Compound & Symmetry & Functional & Remark & Mean electron effective mass [electron masses] \\
\hline
AlGa₅P₄As₂ & P3m1, #156 & r²SCAN & - & 0.24 \\
Ge2SbGaS5 & P3m1 & r²SCAN+rVV10 & doubtful: the gap is so narrow that the bands may be inverted & 0.26 \\
Sn₄MgBa₃O₁₂ & Pmm2, #25 & GGA-PBE & - & 0.29 \\
ordered Cd₀.₈₇₅Zn₀.₁₂₅Se & P3m1, #156 & GGA-PBEsol & - & 0.06 \\